Relaxed structures from a DFT study of C on O's site next to Y on Zr's site in ZrO2 (P21/c); on the O site with 4 Zr at 2.15 to 2.27 Å

They can include metastable forms, forms that only their symmetry keeps from distorting, and reference structures, such as a clean host or a free molecule. Many lattices were held, and may come from another functional. Learned potentials proposed many of the starting structures, and made any amorphous part.

A supercell with the defect (1 C, 95 O, 1 Y and 47 Zr atoms, charge -1), relaxed in r2SCAN:
144
Lattice="-4.2917 -10.4497 -5.2508 4.2917 -10.4497 5.2508 -11.1685 5.2249 5.2802" pbc="T T T"
Y -3.484 -10.315 -3.807
O -5.061 -9.079 -2.707
O -4.468 -6.563 -2.521
O -4.555 -11.867 -2.414
O -2.596 -14.774 -1.825
O -7.814 -9.574 -1.786
O -2.624 -9.548 -1.781
O -2.615 -4.335 -1.814
Zr -6.069 -10.657 -1.49
Zr -6.059 -5.46 -1.531
Zr -3.807 -13.307 -1.056
Zr -8.985 -8.057 -1.083
Zr -3.822 -8.083 -1.12
O -2.12 -17.381 -0.811
O -7.253 -12.169 -0.771
O -2.114 -12.174 -0.765
O -7.256 -6.959 -0.8
O -12.502 -6.906 -0.77
O -2.108 -6.948 -0.792
O -0.258 -19.469 -0.229
O -5.389 -3.946 -0.158
O -5.395 -14.415 -0.076
O -0.242 -14.384 -0.119
O -10.552 -9.188 -0.105
O -5.397 -9.183 -0.087
O -0.243 -9.192 -0.113
O -0.26 -4.096 -0.065
O -10.54 -3.964 -0.093
C -0.31 -1.392 -0.099
O -10.103 -6.504 0.127
O -4.927 -6.491 0.109
O -4.918 -11.721 0.168
O -3.049 -13.961 0.844
O -8.216 -8.713 0.826
O -3.075 -8.715 0.829
O -8.205 -3.498 0.828
O -3.132 -3.498 0.774
O -13.333 -3.444 0.775
Zr -1.318 -18.068 1.094
Zr -6.487 -12.837 1.132
Zr -1.322 -12.847 1.112
Zr -11.67 -7.63 1.121
Zr -6.487 -7.623 1.106
Zr -1.344 -7.63 1.111
Zr -11.656 -2.4 1.12
Zr -6.482 -2.393 1.102
Zr -1.409 -2.491 1.305
Zr 0.92 -15.45 1.514
Zr -9.404 -10.227 1.541
Zr -4.238 -10.236 1.545
Zr 0.877 -10.234 1.501
Zr -9.416 -5.016 1.544
Zr -4.263 -5.031 1.518
Zr 0.912 -5.033 1.517
Zr -4.251 0.222 1.546
Zr -4.262 -15.463 1.556
O -2.529 -16.559 1.824
O -7.677 -11.327 1.838
O -2.504 -11.333 1.84
O -7.674 -6.105 1.815
O -2.528 -6.108 1.83
O -7.673 -0.878 1.806
O -12.798 -6.181 1.896
O -2.607 -0.927 1.884
O -5.825 -14.326 2.543
O -0.651 -14.329 2.523
O -10.978 -9.104 2.53
O -5.814 -9.102 2.527
O -0.695 -9.119 2.512
O -10.974 -3.887 2.536
O -5.813 -3.894 2.489
O -5.838 1.346 2.524
O -0.641 -3.967 2.585
O -5.338 -6.574 2.734
O -5.365 -1.35 2.743
O -5.355 -17.019 2.766
O -10.49 -11.765 2.751
O -5.34 -11.788 2.773
O -0.151 -11.807 2.757
O -10.458 -6.567 2.768
O -0.203 -6.592 2.756
O -10.495 -1.348 2.78
O -8.631 -14.77 3.415
O -8.633 -9.549 3.444
O -8.636 -4.346 3.445
O -3.461 -4.312 3.412
O -3.492 -14.799 3.455
O -3.488 -9.583 3.465
O 1.592 -9.605 3.457
O -8.659 0.854 3.451
Zr -1.749 -10.673 3.742
Zr -6.9 -10.648 3.749
Zr -12.104 -5.453 3.738
Zr -6.916 -5.443 3.723
Zr -6.94 -0.209 3.732
Zr -6.946 -15.899 3.756
Zr -12.063 -10.662 3.758
Zr -1.765 -5.458 3.752
Zr -12.063 -0.252 3.774
Zr 0.49 -13.316 4.148
Zr -4.671 -2.821 4.143
Zr -4.682 -13.281 4.176
Zr -9.785 -13.241 4.165
Zr -4.682 -8.06 4.161
Zr 0.463 -8.053 4.167
Zr -9.831 -8.046 4.163
Zr -9.842 -2.848 4.175
Zr -9.946 2.411 4.166
O -2.937 -12.191 4.449
O -8.108 -1.743 4.448
O 2.655 -12.306 4.452
O -8.081 -12.131 4.457
O -8.099 -6.952 4.451
O -2.966 -6.959 4.454
O -1.116 -9.18 5.149
O -6.235 -3.952 5.109
O -6.256 -9.171 5.162
O -5.763 -6.488 5.335
O -10.923 -11.668 5.383
O -5.758 -11.716 5.392
O -0.582 -11.72 5.36
O -10.937 -6.497 5.391
O -0.632 -6.5 5.387
O -10.91 -1.342 5.413
O -5.768 -1.265 5.372
O -3.901 -3.498 6.044
O -9.072 -8.71 6.081
O -3.93 -8.712 6.08
O 1.226 -8.717 6.073
O -9.058 -3.513 6.09
O -9.106 1.721 6.062
Zr -7.34 -2.372 6.34
Zr -7.346 -7.598 6.367
Zr -2.201 -7.629 6.37
Zr -5.082 -5.013 6.743
Zr -5.115 -10.23 6.808
O -8.533 -11.321 7.093
O -8.574 -6.108 7.057
O -3.365 -6.1 7.074
O -8.53 -0.893 7.089
O -6.626 -3.839 7.706
O -6.707 -9.097 7.794
O -6.17 -6.539 7.908
Zr -7.731 -5.255 8.866
